DFT results

HSE06+SOC gives electrons in Ge3As2Se6 (space group R-3m) a highest power factor over relaxation time (with a coefficient of at least 100 microvolt per K, 300 K) of 11 ×10¹⁰ W/(m K² s) and a highest power factor over relaxation time (with a coefficient of at least 100 microvolt per K, 600 K) of 35 ×10¹⁰ W/(m K² s).

r2SCAN with HSE06 band edges predicts that the CuTe/GaN(0001) interface (remark: this method failed its lab check) has an electron barrier of 0.47 eV and a hole barrier of 2.68 eV.

r2SCAN gives the 189Os Mössbauer parameters of Os3Be17 (space group Im-3) an isomer shift against a source of ¹⁸⁹Ir (Os) of 0.02 mm/s, a quadrupole coupling (Os) of -11.16 mm/s, a field gradient Vzz (Os) of -15.7 ×10²¹ V/m² and a field gradient's asymmetry (Os) of 0.75.

r2SCAN+rVV10 predicts that Na2Sc2UTe6 (space group C2/m) has a net moment of 0.0 μB/atom.

r2SCAN+rVV10 with HSE06 band edges predicts that the GaSe(0001) (P6_3/mmc)/cubic BP(111)B heterojunction has a valence offset (film less substrate) of -0.11 eV and a conduction offset (film less substrate) of -0.26 eV.

HSE06 gives La3MnN5 (space group I4/mcm) a sizes of the largest moments within atomic spheres (Mn) of 0.98 μB.

r2SCAN gives the 193Ir Mössbauer parameters of Sr2ZrIrO6 (space group P2_1/c) a quadrupole splitting (Ir) of -0.31 mm/s, a field gradient Vzz (Ir) of -1.77 ×10²¹ V/m² and a field gradient's asymmetry (Ir) of 0.93.

r2SCAN+rVV10 predicts that RhIrBi6 (space group P-1) has a field gradient's asymmetry (Rh) of 0.22, a field gradient Vzz (Ir) of -9.56 ×10²¹ V/m², a field gradient's asymmetry (Ir) of 0.54, a quadrupole coupling size (Ir) of 189 MHz and a highest NQR line (Ir) of 98.8 MHz.